First-principles data

Compound, System, Theory, Remark, Lowest-formation-energy charge state at the VBM of monoclinic ZrO2 [e], Stable charge with the Fermi level at the CBM of monoclinic ZrO2 [e]
V_O near the interface of m-ZrO2 (001) over amorphous SiO2, "d = 6.2 Å from interface 2 into a-SiO2, local coordination 2 × Si", HSE06, one site in one model; shallow levels aren't counted; includes a wider rearrangement of the stack, 2, 0.00